Computed values

rhombohedral KSrSbO3 (R3m); r2SCAN+rVV10; net spin moment 0.00 μ_B/atom
Pt2AlNbO8 (Imm2); a learned potential, Reuss's bound at 300 K, on a structure that the potential relaxed and DFT didn't; K_R (300 K, MLIP) 241.6 GPa
triclinic In4Te4SeS (P1); r2SCAN+rVV10; mass per unit volume 5.36 g/cc; decomposition energy (negative if stable) 24 meV/atom; cohesive energy (E_coh) 3.13 eV/atom
tetragonal CaMgPd2 (P4/mmm); r²SCAN; computed band-gap energy 0.00 eV
K5CuSb2 (P63/mmc); r2SCAN+rVV10 with independent particles and HSE06's gap, where absorption reaches 1 per μm (remark: 0.64 eV above the gap); photon energy at α = 1 × 10⁴ cm⁻¹ 1.84 eV
hexagonal NaNbO2 (P-6m2); HSE; computed lowest direct bandgap 2.40 eV
Dy3CuGeS7 (P63); r²SCAN; formation energy from the elements -1.68 eV/atom
orthorhombic RhTeCl (Pmmn); r2SCAN+D4; net spin moment 0.00 μ_B/atom